r2SCAN run on Ge2Ni3Sr (10-13) [P6_3/mmc], spin-paired calculation finished: surface energy = 1.30 J/m²
r2SCAN run on Ga2Pd5Y (001) [I4/mmm] finished: surface energy = 1.52 J/m²
RPBE run on GePdSb (10-1) [P2_1/c] finished: surface energy = 0.53 J/m²
r2SCAN run on Ba3In4Ir4 (100) [I-43m] finished: surface energy = 0.99 J/m²
r2SCAN run on Ir5Sc3Si2 (311) [P4/mbm] finished: surface energy = 1.88 J/m²
r2SCAN run on Sn2U (131) [Cmmm] finished: surface energy = 0.91 J/m²
r2SCAN run on OsRhSc2 (211) [Fm-3m] finished: surface energy = 2.31 J/m²
PBEsol run on Fe3AlSi2 [P4/mmm], (111) surface, no spin finished: surface energy = 2.80 J/m²
r2SCAN run on Ti8C3N2 [R-3m], (01-15) surface finished: surface energy = 2.52 J/m²
r2SCAN run on B6Co20Ga3 (110) [Fm-3m] finished: surface energy = 2.38 J/m²
r2SCAN run on Nowotny phase NNb5Si3 (21-31) finished: surface energy = 2.37 J/m²
r2SCAN run on Pd3Ag2S [P4132], (210) surface finished: surface energy = 0.97 J/m²
r2SCAN run on C3OZr4 (010) [Cmmm] finished: surface energy = 1.65 J/m²
r²SCAN+rVV10 run on CsI3P (10-1) [P2_1/c] finished: surface energy = 0.18 J/m²
r2SCAN run on AsGe2Ta5 (101) [I4/mcm] finished: surface energy = 1.83 J/m²
r2SCAN run on MgSbF5 [P21/c], (10-2) surface finished: surface energy = 0.32 J/m²
r2SCAN run on Be7Mg8PbTe16 (100) [I-4] finished: surface energy = 0.58 J/m²
r2SCAN run on GaN2V4 (023) [Cmcm] finished: surface energy = 2.05 J/m²
LDA run on AlCZr2 MAX phase (10-11) [P6_3/mmc] finished: surface energy = 2.09 J/m²
r2SCAN run on scheelite-type CaCrO4 (213), spin-paired calculation finished: surface energy = 0.47 J/m²
r²SCAN+rVV10 run on AgP15 (2-21) [P-1] finished: surface energy = 0.24 J/m²
r²SCAN+rVV10 run on ordered In0.25Al0.75Sb (310) [P-43m] finished: surface energy = 0.80 J/m²
r2SCAN run on Ge3LaRh (112) [I4mm] finished: surface energy = 1.05 J/m²
r2SCAN run on RuSc2Zn3 (02-21) [R-3m] finished: surface energy = 1.52 J/m²
r2SCAN run on Ge4Sc2Ta3 (111) [Pnma] finished: surface energy = 1.88 J/m²
r2SCAN run on Nb2PdAl3 [P63/mmc], (20-21) surface finished: surface energy = 2.19 J/m²
r2SCAN run on AlCo2Tb2 (001) [Immm] finished: surface energy = 1.13 J/m²
r2SCAN run on Ga2LaNi (111) [Cmmm], spin-paired calculation finished: surface energy = 1.23 J/m²
r²SCAN+rVV10 run on As3Cd2PSn2 (11-1) [C2] finished: surface energy = 0.71 J/m²
r2SCAN run on InNaTe2 (102) [I-42d] (remark: perhaps lowered by a distortion) finished: surface energy = 0.30 J/m²
r²SCAN+rVV10 run on ordered Mg0.75Zn0.25Te (110) [I-42m] finished: surface energy = 0.46 J/m²
r2SCAN run on In18Mo2O36Ti (001) [P1] finished: surface energy = 0.69 J/m²